DFT results

Crystal & Symmetry & Case & Method & Quadrupole splitting (Au) [mm/s] & Field gradient Vzz (Au) [×10²¹ V/m²] & Field gradient's asymmetry (Au) \\
\hline
Ba8RhAu2In & P2/m & 197Au Mössbauer spectrum & DFT (r2SCAN) & -0.55 & -5.17 & 0.05 \\